amorphous InGaZnO4 (cooled at 3 K/ps), Zn atom (bonded to 4 O; to 5 O without the defect; 2.52 Å from the defect) at an O vacancy (charge 0; the missing O was bonded to 1 In, 1 Ga and 2 Zn; nearest metals Ga at 1.6 Å, Zn at 1.9 Å, Zn at 2.5 Å, In at 2.5 Å and Ga at 3.5 Å); r²SCAN (remark: not checked against measurements; a learned potential made the glass; with the core hole its sign may differ); initial-state contribution to the Zn 1s binding energy shift from the average over Zn atoms in the defect-free film 0.14 eV; change in the atom's initial-state Zn 1s binding energy on introducing the defect 0.30 eV